DFT (PBEsol) predicts that tetragonal BiTaNa<sub>2</sub>O<sub>6</sub> (P4/mmm) (+2% uniaxial deformation along [100]) has an elastic strain energy of 5.480 meV/atom and a σ<sub>uniaxial</sub> (tensile > 0) of 6.042 GPa.
r2SCAN+D3(BJ) predicts that BiSbSeTe2 (Cm) (-1.6% uniaxial strain along [100]) has an elastic strain energy of 0.687 meV/atom and a σ<sub>uniaxial</sub> (tensile > 0) of -0.413 GPa.
PET-OMAD-S+D3(BJ) (machine-learned potential) predicts that elpasolite AgCs<sub>2</sub>SbCl<sub>6</sub> (-1% isotropic strain within the (110) plane) has an elastic strain energy of 0.839 meV/atom and a ⟨σ<sub>∥</sub>⟩ (tension positive) of -0.482 GPa.
PET-OMat-S (machine-learned potential) predicts that orthorhombic tridymite (SiO<sub>2</sub>) (C222<sub>1</sub>) (+1% uniaxial deformation along [010]) has an elastic strain energy of 0.312 meV/atom and a σ<sub>uniaxial</sub> (tensile > 0) of 0.685 GPa.
PET-MAD-S 1.6 (machine-learned potential) predicts that Hf4Co7Ge6 (Im-3m) (-4.5% biaxial strain in the (001) plane) has an elastic strain energy of 64.96 meV/atom and a ⟨σ<sub>∥</sub>⟩ (tension positive) of -18.10 GPa.
MACE-MPA-0 (machine-learned potential) gives tetragonal NbZrO<sub>4</sub> (P4/mmm) (applied [110]–[001] shear of +3.38%) an elastic strain energy of 1.536 meV/atom and a shear stress of 1.315 GPa.
WC predicts that rhombohedral Ga<sub>3</sub>In<sub>2</sub>PSb<sub>4</sub> (R3m) (-1% isotropic strain within the (10-10) plane) has an elastic strain energy of 1.740 meV/atom and a ⟨σ<sub>∥</sub>⟩ (tension positive) of -0.957 GPa.
PBE+D3(BJ) gives tetragonal InCuGeSe<sub>4</sub> (I-4) (-2% isotropic strain within the (001) plane) an elastic strain energy of 2.411 meV/atom and a ⟨σ<sub>∥</sub>⟩ (tension positive) of -0.807 GPa.
PET-OMat-S (machine-learned potential) gives rhombohedral Bi<sub>7</sub>Pt<sub>4</sub>Sb (R3) (+1.6% isotropic strain within the (0001) plane) an elastic strain energy of 3.358 meV/atom and a ⟨σ<sub>∥</sub>⟩ (tension positive) of 1.243 GPa.
rSCAN gives orthorhombic TiSO<sub>5</sub> (Pnma) (+2% uniaxial deformation along [010]) an elastic strain energy of 1.922 meV/atom and a σ<sub>uniaxial</sub> (tensile > 0) of 2.588 GPa.
r2SCAN+rVV10 predicts that Sn3Si7 (R3m) (-1.6% biaxial strain in the (0001) plane) has an elastic strain energy of 6.837 meV/atom and a ⟨σ<sub>∥</sub>⟩ (tension positive) of -2.912 GPa.
DFT (PBE) predicts that GeSi2O6 (C2) (+2% uniaxial strain along [100]) has an elastic strain energy of 1.082 meV/atom and a σ<sub>uniaxial</sub> (tensile > 0) of 1.275 GPa.
SevenNet-l3i5 (machine-learned potential) predicts that rhombohedral ordered Ta<sub>0.25</sub>Nb<sub>0.75</sub>Co<sub>2</sub> (R3m) (-0.8% uniaxial deformation along [0001]) has an elastic strain energy of 0.578 meV/atom and a σ<sub>uniaxial</sub> (tensile > 0) of -1.790 GPa.
PET-MAD-S 1.6+D3(BJ) (machine-learned potential) predicts that monoclinic ScYSi<sub>2</sub>O<sub>7</sub> (C2) (applied [010]–[100] shear of +1.8%) has an elastic strain energy of 0.746 meV/atom and a shear stress of 1.085 GPa.
rigid-ion Morse (force field) gives cubic SrTiO3 (Pm-3m) (+1.6% uniaxial strain along [110]) an elastic strain energy of 2.364 meV/atom and a σ<sub>uniaxial</sub> (tensile > 0) of 3.885 GPa.
MACE-MPA-0 (machine-learned potential) predicts that SnGeSi2O8 (Pm) (+2.4% uniaxial strain along [001]) has an elastic strain energy of 3.826 meV/atom and a σ<sub>uniaxial</sub> (tensile > 0) of 5.381 GPa.